## atomic O on the Ru(10-11) surface, the most weakly bound atom of an adsorbed layer of 4.5 O atoms/nm² (3 per cell), with the others left on the surface, most stable site
rev-vdW-DF2 results
O vibrational frequency (lowest of three modes, frozen lattice): 286 1/cm
O vib. freq. (fixed host, 2nd highest of 3 modes): 331 1/cm
frequency ν of the stiffest of the three localized O modes with the host held fixed: 529 1/cm